Computed values

Crystal; System; Theory; Remark; TS energy shift, covered minus clean surface, gas-referenced [eV]
reaction RuCp2* → Ru(cyclo[CCHCHCHCH])(Cp)* + H* on Ru(0001) precovered with 3.8 NH per nm²; 1.59 nm² cell; rev-vdW-DF2; "this method missed its lab check on clean surfaces' barriers; it binds differently on the clean surface"; 0.54
reaction N2H4* + Cl* → NH2NH* + HCl* on Mo(110) precovered with 8.9 Cl per nm²; 1.12 nm² cell; RPBE//rev-vdW-DF2; "the barrier may be too high, as the path starts above the reactants' lowest state; the layer rearranges into a higher form than its reference, and a lower one may exist; it binds differently on the clean surface; the clean surface's value is doubtful"; 1.95